Simulation summary

| Formula | Space group | Case | Theory | Remark | Result |
|---|---|---|---|---|---|
| C14 NbMn2 | - | - | PBEsol | - | mean atomic volume 12.7 Å3/atom |
| Fr4AuCl3 | #65 | neutral francium self-interstitial, 32-site supercell | PBEsol | doubtful | net spin magnetization integrated over the cell 0.500 Bohr magnetons; maximum spin magnetic moment on a single atom 0.029 Bohr magnetons |